* H₁₂Si₁₀₈ model of a-Si:H with 10% H, reaction Si-H + HCl → Si-Cl + H2 of one molecule with one Si-H bond, scissile Si–H bond of 1.49 Å, picked for low TS energy, attacked Si bound to H at 1.49 Å and Si at 2.40, 2.44, 2.47 Å, leaving H bound to 1 Si: r2SCAN+rVV10 (remark: a learned potential made the glass; some cells of the glass have a lower form) zero-point correction to the energy of the molecule beside the bond before it reacts (relative to the free gas and the empty glass) 0.03 eV, zero-point correction to the reaction energy (from the free gas and the empty glass, with the by-product removed to the gas) -0.08 eV